Simulation summary

With PBEsol, we obtain for SnSiGe₂ (space group P3m1) (ε_biax = -0.75% in the (0001) plane) a lattice parameter along the a axis of 4.070 Å, a unit-cell parameter c of 20.42 Å, a mass per unit volume of 4.967 g/cc, an avg. NN distance rNN of 2.469 Å, a shortest bond length from Sn to its first coordination sphere of 2.562 Å and a largest Sn–ligand distance in the first coordination shell of 2.648 Å.

Calculations on MnFe3 (space group Pmm2) with PW91 (remark: without LO-TO splitting) yield a highest phonon wavenumber at q = 0 (without LO–TO splitting) of 283 cm^-1.

With PBE, we obtain for NiAs-type PtSn (space group P6₃/mmc) a density of states within about 0.2 eV of the Fermi energy of 0.391 states/eV per atom and an average vF of 9.454 10⁵ m/s.

Calculations on KScZr₂O₆ (space group Amm2) with MACE-MPA-0+D3(BJ) (machine-learned potential) (remark: without LO-TO splitting) yield a highest phonon wavenumber at q = 0 (without LO–TO splitting) of 789 cm^-1.

Calculations on KScTi2O6 (space group P4/mmm) with HSE06 yield a computed direct band gap of 3.339 eV.

Calculations on LuNiGa (space group Pnma) with PBE yield a volume per atom of 17 Å³ per atom.

With PBE, we obtain for CsAg₃O₂ (space group P3̄m1) (ε_biax = +0.8% in the (0001) plane) an E_strain of 0.334 meV/atom and a mean in-plane stress σ∥ (positive = tensile) of 0.276 GPa.

With PET-OMAD-S (machine-learned potential), we obtain for CSi₂ (space group P3m1) a volume per atom of 13 Å³ per atom.

With r²SCAN, we obtain for HfZrN (space group Cmmm) a density of states within about 0.2 eV of the Fermi energy of 0.411 states/eV per atom.

With PBE, we obtain for Ru₄GeSi₃ (space group R3) (remark: doubtful: it includes the strain energy of another functional's geometry) an E_f of -0.5 eV atom⁻¹.

With PBE, we obtain for RuCu₃ (space group P4/mmm) (+1.5% shear deformation between [110] and [001]) a density of states within about 0.2 eV of the Fermi energy of 0.799 states/eV per atom and an average vF of 4.229 10⁵ m/s.

Calculations on HfTiN₂ (space group P6̄m2) (ε_biax = -3% in the (101̄0) plane) with LDA yield a magnetic moment per atom of 0.0 Bohr magnetons per atom.